DFT results

Mg4AgAl (I422) by WC => density of states within about 0.2 eV of the Fermi level 0.406 states/eV per atom
Au2SbTe (Amm2) by r2SCAN meta-GGA => formation energy 0.01 eV/atom
Mo₂IrRh (P4/mmm) by DFT-LDA => formation energy -0.27 eV/atom
Ba₄Hf₃O₁₀ (I4/mmm) by r2SCAN meta-GGA => calculated band gap 4.20 eV
Mg5S3Se2 (I-4m2) by DFT (PBEsol) => elastic constant C33 63.70 GPa, elastic constant C44 24.83 GPa, Poisson's ratio (Hill average) 0.359, longitudinal speed of sound in a polycrystal 5.387 km/s, transverse speed of sound in a polycrystal 2.529 km/s, elastic Debye temperature 294.0 K
coesite (SiO₂), +0.5% biaxial strain in the (010) plane by HSE06 hybrid DFT => calculated band gap 7.59 eV; vs observed: unstrained SiO2 (quartz, P3121): band gap 9.0 eV (approximate)
RbKMg2Sb2 (P4mm) by PET-OMat-S (machine-learned potential) => elastic constant C44 10.05 GPa, Poisson's ratio (Hill average) 0.235, longitudinal speed of sound in a polycrystal 3.320 km/s, transverse speed of sound in a polycrystal 1.955 km/s, elastic Debye temperature 199.4 K
TiNb₂CN₂ (P3̄m1) by HSE06 hybrid DFT => bulk modulus 320 GPa
ScAl2 (P6/mmm) by HSE03 => density of states within about 0.2 eV of the Fermi level 0.325 states/eV per atom, mean Fermi velocity 5.963 10⁵ m/s
Sc₂HfN₂ (R3̄m) by DFT (PBEsol) => phonon-limited resistivity at 300 K 27.4 μΩ cm
RbH2I (Pmmn) by r²SCAN+D3(BJ) (remark: doubtful) => lattice constant c 7.903 Å
IrAgCu₂Al₄ (P3m1) by SOGGA => formation energy -0.34 eV/atom
Pt8NiPd (P4/m), -0.8% biaxial strain in the (001) plane by r2SCAN meta-GGA (remark: doubtful: the cells may be in different spin or electronic states, so their differences needn't come from the stated change) => net magnetic moment 0.26 μB/atom
ZnAg6Al (P-6m2), on the lattice of MgAg6Al by r2SCAN meta-GGA => mean distance to the nearest neighbour 2.856 Å, mean distance from the Zn site to its 12 nearest neighbours 2.880 Å
BaAuZn₂Ga (Imm2), at 2 GPa by r2SCAN meta-GGA => lattice constant a 4.626 Å, lattice constant b 4.670 Å, lattice constant c 10.05 Å, density 8.181 g/cm³, mean distance to the nearest neighbour 2.758 Å, mean distance from the Au site to its 4 nearest neighbours 2.622 Å
SrCu₃SO₃ (Pm) by MACE-MPA-0 (machine-learned potential) => highest zone-centre vibration of the computed cell 488.4 cm⁻¹